| formula | case | method | remark | result |
|---|---|---|---|---|
| initially bare Mo(100), then modified (added Cl: 7.6 per nm²) | recoil ejection of Cl from the surface, kick along the outward normal to the Cl atom, which has 2 Cl-Mo bonds to the surface and is outermost, 0.79 nm² cell at 0 K, one trajectory after a recoil of 4.761 eV | r²SCAN molecular dynamics | - | magnetic moment within the Cl's atomic spheres (at 10.32 fs) 0.00 μB; magnetic moment within the Cl's atomic spheres (at 22.79 fs) 0.00 μB; magnetic moment within the Cl's atomic spheres (at 37.9 fs) 0.00 μB; magnetic moment within the Cl's atomic spheres (at 53.11 fs) 0.00 μB; magnetic moment within the Cl's atomic spheres (at 74.75 fs) 0.34 μB |
| Cl/Al(110) at a coverage of 4.4 atoms/nm² | recoil ejection of Cl from the surface, 4.973 eV Cl recoil perpendicular to and away from the surface, outermost site, 1 Cl–Al surface bond, cell area 0.90 nm², 0 K, one run | r²SCAN molecular dynamics | - | magnetic moment within the Cl's atomic spheres (at 10.17 fs) 0.00 μB; magnetic moment within the Cl's atomic spheres (at 22.26 fs) 0.00 μB; magnetic moment within the Cl's atomic spheres (at 36.47 fs) 0.00 μB; magnetic moment within the Cl's atomic spheres (at 50.37 fs) 0.00 μB; magnetic moment within the Cl's atomic spheres (at 70.02 fs) 0.00 μB; magnetic moment within the Cl's atomic spheres (at 92.87 fs) 0.30 μB |
| reconstructed amorphous InGaZnO$_4$ with OH, plus 0.9 HCl per nm² | recoil ejection of Cl from the surface, 4.817 eV Cl recoil perpendicular to and away from the surface, outermost site, 1 Cl–In surface bond, cell area 1.16 nm², 0 K, one run | r²SCAN molecular dynamics | a learned potential made the glass | magnetic moment within the Cl's atomic spheres (at 10.3 fs) 0.00 μB; magnetic moment within the Cl's atomic spheres (at 22.3 fs) 0.00 μB; magnetic moment within the Cl's atomic spheres (at 34.3 fs) 0.00 μB; magnetic moment within the Cl's atomic spheres (at 47.8 fs) 0.00 μB; magnetic moment within the Cl's atomic spheres (at 62.8 fs) 0.00 μB |
| initially bare cubic TaN(100), then modified (added Cl: 7.8 per nm²) | recoil ejection of Cl from the surface, 4.227 eV Cl recoil perpendicular to and away from the surface, outermost site, 1 Cl–Ta surface bond, cell area 0.77 nm², 0 K, one run | r²SCAN molecular dynamics | - | magnetic moment within the Cl's atomic spheres (at 13.02 fs) 0.00 μB; magnetic moment within the Cl's atomic spheres (at 24.98 fs) 0.00 μB; magnetic moment within the Cl's atomic spheres (at 41.73 fs) 0.15 μB; magnetic moment within the Cl's atomic spheres (at 64.18 fs) 0.31 μB; magnetic moment within the Cl's atomic spheres (at 89.45 fs) 0.42 μB |